compound, space group, theory, result
CuV2O6 (copper metavanadate), P-1, Boltzmann equation in the hybrid HSE06, "fractional contribution of the wave-like channel to κ_ph at T = 300 K (BTE, HSE06 force constants) 10.24 %; phonon ⟨Γ/ω⟩ at 300 K (HSE06, BTE) 3.15 %"
wurtzite-derived Zn3MoN4, -, HSE, hole Fermi surface complexity factor (HSE06) 0.9; HSE06 hole effective mass along the lightest direction 1.22 mₑ; maximum effective mass of holes over all directions with the HSE06 hybrid functional 1.59 mₑ; HSE06 minimum direct VB1–VB2 splitting near the VBM 0.41 eV; assured hole complexity factor calculated with the HSE06 hybrid functional 0.9; assured valence-band density of states effective mass at the HSE06 level 1.35 mₑ